Computed values

orthorhombic AlMgPS (Pca2$_{1}$, No. 29) was studied in r²SCAN, where its enthalpy of formation equals -1.15 eV atom⁻¹.
Within r²SCAN, orthorhombic Pd$_{5}$SrGe$_{3}$ (Cmcm, No. 63) is found to have an enthalpy of formation of -0.63 eV atom⁻¹.
Within r2SCAN+rVV10, trigonal Ga$_{2}$CaTe$_{2}$Br$_{2}$ (P3m1, No. 156) (NM calculation) is found to have an enthalpy of formation of -1.21 eV atom⁻¹.
Within r²SCAN, orthorhombic Pd$_{4}$CoP (Cmcm, No. 63) is found to have an enthalpy of formation of -0.21 eV atom⁻¹.
tetragonal ZrOSe (P4/nmm, No. 129) was studied in r²SCAN, where its enthalpy of formation equals -2.60 eV atom⁻¹.
Within r²SCAN, Li5Ca2Zr3N7 (R3m) is found to have an enthalpy of formation of -1.30 eV atom⁻¹.
vacancy-ordered double perovskite Cs2WCl6 (Fm-3m) was studied in r2SCAN+U+rVV10, where its enthalpy of formation equals -1.74 eV atom⁻¹. In the lab, Cs2WCl6 (Fm-3m) shows a formation enthalpy of -1446 kJ/mol (298 K, combustion calorimetry).
monoclinic OsNa$_{5}$O$_{6}$ (C2/m, No. 12) was studied in r²SCAN, where its enthalpy of formation equals -1.62 eV atom⁻¹.
rhombohedral Ga$_{2}$PtK (R-3m, No. 166) was studied in r2SCAN+rVV10, where its enthalpy of formation equals -0.48 eV atom⁻¹.
trigonal Cs$_{3}$Sb$_{3}$O$_{8}$ (P-3m1, No. 164) was studied in r²SCAN, where its enthalpy of formation equals -1.50 eV atom⁻¹.
Within r²SCAN, AcMnAs2 (P4/nmm) is found to have an enthalpy of formation of -0.99 eV atom⁻¹.
monoclinic TiLaKO$_{4}$ (P2$_{1}$/m, No. 11) was studied in r²SCAN, where its enthalpy of formation equals -3.13 eV atom⁻¹.
orthorhombic VLiF$_{3}$ (Cmc2$_{1}$, No. 36) was studied in r2SCAN+U, where its enthalpy of formation equals -3.00 eV atom⁻¹.
hexagonal WTa$_{2}$B$_{2}$P$_{2}$ (P6$_{3}$/mmc, No. 194) was studied in r²SCAN, where its enthalpy of formation equals -0.71 eV atom⁻¹.
trigonal W$_{2}$HfC$_{3}$ (P-3m1, No. 164) was studied in r²SCAN, where its enthalpy of formation equals -0.21 eV atom⁻¹.
trigonal In$_{2}$Ti$_{6}$N (P-3m1, No. 164) was studied in r²SCAN, where its enthalpy of formation equals -0.66 eV atom⁻¹.
Within r²SCAN, rhombohedral PtIr$_{2}$Mg$_{5}$ (R-3m, No. 166) is found to have an enthalpy of formation of -0.46 eV atom⁻¹.
rhombohedral BiPbSbTe$_{4}$ (R3m, No. 160) was studied in r²SCAN, where its enthalpy of formation equals -0.28 eV atom⁻¹.
CuVBr4 (P2/c) was studied in r2SCAN+U+rVV10, where its enthalpy of formation equals -0.77 eV atom⁻¹.
orthorhombic Al$_{2}$Ca$_{3}$Si$_{2}$ (Immm, No. 71) was studied in r²SCAN, where its enthalpy of formation equals -0.50 eV atom⁻¹.
hexagonal AgBaSi (P6$_{3}$/mmc, No. 194) was studied in r²SCAN, where its enthalpy of formation equals -0.33 eV atom⁻¹.
orthorhombic Pd$_{2}$Mn$_{2}$Rb$_{3}$F$_{12}$ (Cmmm, No. 65) was studied in r2SCAN+U, where its enthalpy of formation equals -2.50 eV atom⁻¹.
Within r²SCAN, rhombohedral Ir$_{4}$Zn$_{3}$Te$_{9}$ (R3, No. 146) is found to have an enthalpy of formation of -0.22 eV atom⁻¹.
cubic Sn$_{4}$Ni$_{5}$Sc$_{4}$ (P-43m, No. 215) was studied in GGA-PBE, where its enthalpy of formation equals -0.60 eV atom⁻¹.